First-principles data

Q: What does PET-MAD-S 1.6 (machine-learned potential) give for CuTiZr2 in P4/mmm, No. 123 (remark: without LO-TO splitting)?
A: The top zone-centre optical mode is 210 cm⁻¹.

Task: estimate the MACE-MPA-0+D3(BJ) (machine-learned potential) result for Al4GaN2P3 in I-4m2, No. 119 (remark: without LO-TO splitting).
Answer: top zone-centre optical mode 544 cm⁻¹

Task: estimate the PBEsol result for AgAuCuSn in P21/m (remark: without LO-TO splitting).
Answer: top zone-centre optical mode 170 cm⁻¹

Task: estimate the PET-OMat-S (machine-learned potential) result for VNiGe in P21/m (remark: without LO-TO splitting).
Answer: top zone-centre optical mode 306 cm⁻¹

Q: What does PET-OMat-S (machine-learned potential) give for Sc4Ir3Ag in R-3m (remark: without LO-TO splitting)?
A: The top zone-centre optical mode is 267 cm⁻¹.

Q: What does PET-OMAD-S (machine-learned potential) give for CaGaAl2 in Pnma (remark: without LO-TO splitting)?
A: The top zone-centre optical mode is 344 cm⁻¹.

Task: estimate the PBEsol result for Co4WTa in P63mc, No. 186 (remark: without LO-TO splitting).
Answer: top zone-centre optical mode 401 cm⁻¹

Task: estimate the MACE-MPA-0 (machine-learned potential) result for RhIrMnHf in F-43m, No. 216 (remark: without LO-TO splitting).
Answer: top zone-centre optical mode 208 cm⁻¹

Q: What does PET-OMat-S (machine-learned potential) give for CuNi2Y in R-3m, No. 166 (remark: without LO-TO splitting)?
A: The top zone-centre optical mode is 270 cm⁻¹.

Task: estimate the PET-MAD-S 1.6 (machine-learned potential) result for ZrZn2F8 in C2/m, No. 12 (remark: without LO-TO splitting).
Answer: top zone-centre optical mode 623 cm⁻¹

Task: estimate the PBEsol result for TiCuGe in I4/mmm, No. 139 (remark: without LO-TO splitting).
Answer: top zone-centre optical mode 295 cm⁻¹

Task: estimate the SevenNet-l3i5 (machine-learned potential) result for Nb6NiCu in I4/mmm (remark: doubtful: it relaxed to a cell whose proportions differ from the given one's by over 8%; without LO-TO splitting).
Answer: top zone-centre optical mode 191 cm⁻¹

Task: estimate the PET-OMAD-S+D3(BJ) (machine-learned potential) result for ZrRb2Cl4Br2 in C2/m, No. 12 (remark: doubtful; without LO-TO splitting).
Answer: top zone-centre optical mode 316 cm⁻¹

Task: estimate the PET-OMat-S (machine-learned potential) result for Ta2NbCN2 in P3m1 (remark: without LO-TO splitting).
Answer: top zone-centre optical mode 664 cm⁻¹

Task: estimate the PBEsol result for PtCuSrGe2 in I-4m2, No. 119 (remark: without LO-TO splitting).
Answer: top zone-centre optical mode 214 cm⁻¹

Task: estimate the Stillinger-Weber (force field) result for ordered Cd0.8Zn0.2S in Imm2, No. 44 (remark: without LO-TO splitting).
Answer: top zone-centre optical mode 431 cm⁻¹

Task: estimate the PBEsol result for HfTa3WC5 in I4mm (remark: without LO-TO splitting).
Answer: top zone-centre optical mode 681 cm⁻¹

Q: What does PBEsol give for Ga2RhSc3 in P4/mmm, No. 123 (remark: without LO-TO splitting)?
A: The top zone-centre optical mode is 273 cm⁻¹.

Task: estimate the PET-MAD-S 1.6 (machine-learned potential) result for TaRu2In in P4/mmm (remark: without LO-TO splitting).
Answer: top zone-centre optical mode 247 cm⁻¹

Q: What does PBEsol give for Cd2SnO4 in C2/m (remark: without LO-TO splitting)?
A: The top zone-centre optical mode is 625 cm⁻¹.

Q: What does PBEsol give for MoW5Ta in Fmm2, No. 42 (remark: without LO-TO splitting)?
A: The top zone-centre optical mode is 243 cm⁻¹.

Q: What does PBEsol give for NiFe4Mn in Amm2, No. 38 (remark: without LO-TO splitting)?
A: The top zone-centre optical mode is 321 cm⁻¹.

Task: estimate the MACE-MPA-0 (machine-learned potential) result for ZnMnCr2F8 in C2/m, No. 12 (remark: not the ground state; without LO-TO splitting).
Answer: top zone-centre optical mode 489 cm⁻¹

Q: What does PBEsol give for AlIn6Mg5 in Immm, No. 71 (remark: without LO-TO splitting)?
A: The top zone-centre optical mode is 205 cm⁻¹.